Computed values

At the HSE06 (partly with r²SCAN force constants) + T-matrix and Boltzmann transport level, Nb on Si's site in 4H-SiC (space group P63mc) (4H polytype, quasi-cubic (k) Si site, charge -1, 2 unpaired electrons, no free-carrier scattering, 1e20 defects/cm³) (remark: the same calculation in r2SCAN missed its lab check on dopants that give free carriers; the defect's scattering is probably a little low; leaves out scattering by the defect's spin or reorientation; rough, as its electronic state depends on the k-points) shows a phonon thermal conductivity normal to the c-axis at 300 K of 178 W/(m·K) and a κ_L ∥ c at 300 K of 154 W/(m·K).